Simulation summary

## Ni at the Cu/TaN coincidence phase boundary, (111) plane of Cu against the Ta-terminated (0001) plane of WC-type TaN, most stable site, one solute atom per 0.66 nm², matched at 4:3 surface cells, rotated by 30°, TaN strained by -0.6% and -0.6%
r2SCAN meta-GGA results
remark: an idealized interface, with no sites tried inside the TaN
closest Ni-Cu separation at the solute atom: 2.34 Å
closest Ni-Ta separation at the solute atom: 2.42 Å
net atomic charge of the Ni solute (Bader): -0.32 e
Hirshfeld-partitioned magnetic moment of solute Ni: 0.00 μ_B
site volume of the Ni solute from Voronoi tessellation: 12.5 Å³

## Ni-doped Cu Σ5 (310)[001] symmetric tilt grain boundary (fcc), most stable site, one solute atom per 0.81 nm²
r2SCAN meta-GGA results
closest Ni-Cu separation at the solute atom: 2.43 Å
net atomic charge of the Ni solute (Bader): -0.08 e
site volume of the Ni solute from Voronoi tessellation: 11.2 Å³